- orthorhombic Au5Ag (#65), (010) face, 12.4 Å film: DFT-r2SCAN density of states N(E) averaged over approximately EF ± 0.2 eV 0.271 states/eV per atom
- monoclinic ordered Hf0.2Zr0.8C (#12), V_Zr^0 defect (site 2 of 2), 30-atom cell: r2SCAN+rVV10 density of states N(E) averaged over approximately EF ± 0.4 eV 0.317 states/eV per atom